First-principles data

With r2SCAN meta-GGA, we obtain for a (11$\bar{2}$0)-cut slab of AgAl$_{3}$ (about 10 Å thick, with zinc in place of the outermost silver) a work function Φ of 4.1 eV.